DFT results

## amorphous InGaZnO4, O atom (bonded to 1 In, 1 Ga and 1 Zn; 3.47 Å from the defect) at interstitial H (charge -1; as a hydroxyl; nearest metals Zn at 2.4 Å, Zn at 2.6 Å, In at 2.8 Å, In at 2.8 Å and In at 2.9 Å)
LAK on r2SCAN geometries results
remark: such values missed their lab check; a learned potential made the glass; it may ionize in a larger cell; metals trap two of the electrons, and in HSE06 such forms are almost never as stable as charge +1
C_Q (e²qQ/h) of ¹⁷O: 4.78 MHz